Calculated properties

Task: estimate the GGA-PBEsol result for adsorbed atomic O on the (111) surface of Co [Fm-3m] (unreconstructed, with the B step (close-packed, with a triangular microfacet), on the vicinal (332) surface with terraces 11.3 Å wide, one O per 7.3 Å of step, with O in the terrace's middle, in an hcp hollow, bonded to 3 Co of the terrace).
Answer: μ(O) 0.1 μB